Calculations on Al5InP3As3 (Cm) with MACE-MPA-0 (machine-learned potential) yield a bulk modulus of 84 GPa.

With PBE+D3(BJ), we obtain for a 2D slab of ordered SnS0.5Se1.5 (#11) (1-layer) (remark: doubtful) a mean electron mass of 0.33 m_e.